DFT results

According to r2SCAN, CsRbK₂O₄ [No. 5] has a Γ-point frequency of the computational cell's topmost phonon branch of 829.0 cm^-1 and a ΔH_mix relative to CsKO₂ (C2/c) and RbKO₂ (C2/c) of 2.138 meV per atom.
At the LMBJ level, LiTiPtAl [No. 216] shows a theoretical band gap of 1.09 eV.
At the PBEsol level, Si₂SeO₃ [No. 5] (remark: doubtful: two programs disagree under PBEsol) shows an orientation-averaged phonon thermal conductivity at 300 K of 6.841 W m-1 K-1 and a direction-averaged lattice contribution to the thermal conductivity at 300 K with every element isotopically pure of 6.908 W m-1 K-1.
According to WC, Rb₂AuF [No. 63] has a cell volume per atom of 29.1 A^3/atom.